the (100)-oriented 180° domain wall in tetragonal PbTiO3 (+1% in-plane biaxial strain, polar axis out of plane) was studied in r2SCAN+rVV10 (remark: not checked against measurements), where its E_DW equals 165.6 mJ/m², its energy barrier for domain-wall motion by one step, per unit area equals 71.5 mJ/m², its polarisation change across the domain wall equals 177.4 μC cm⁻², its expansion normal to the domain wall equals -1 pm and its largest Bloch-like polar displacement in the wall equals 0.260 Å. C2H2 on Si-terminated TaSi2(10-12) was studied in rev-vdW-DF2 (remark: this method missed its lab check on binding energies), where its G_ads (harmonic), 10 Pa, 200 °C equals -1.34 eV, its G_ads (harmonic), 10 Pa, 300 °C equals -1.08 eV and its G_ads (harmonic), 10 Pa, 400 °C equals -0.82 eV. Within rev-vdW-DF2, SiI3CH2CHCH2(ads) → SiI2CH2CHCH2(ads) + I(ads) on Si-terminated IrSi(011) (axes b < a < c) is found to have a silicon-iodine distance in the activated complex (bond being broken) of 3.01 Å, a modulus of the imaginary harmonic frequency of the transition structure on a rigid slab of 43 cm-1, a net atomic Bader charges summed over the adsorbate in the transition state of -0.96 e and a zero-point vibrational energy correction to the forward reaction barrier of -0.03 eV. An S atom (in CH3S; bonded to C, and to 2 Ru of the surface) of reacted MeSH (split into CH3S (on Ru) and H (on Ru)) on pristine RuAl(110) (adsorbed at a surface density of 1.00 × 10¹⁴ per cm²) was studied in RPBE ΔSCF on r2SCAN+rVV10 geometries (remark: not checked against measurements; other products may be lower), where its core-level S 2p3/2 binding-energy shift (relative to S bonded to H and C in gaseous MeSH, after adding the adsorbate-free surface's work function) equals -2.50 eV.